crystal  space group  case  functional  volume per atom [Å^3/atom]
Ca3AsSb  Pm-3m, No. 221  -2.4% uniaxial strain along [110]  GGA-PBEsol  31.6
GaAlN2  P3m1, No. 156  P3m1 order with 17% unlike pairs  LDA  10.9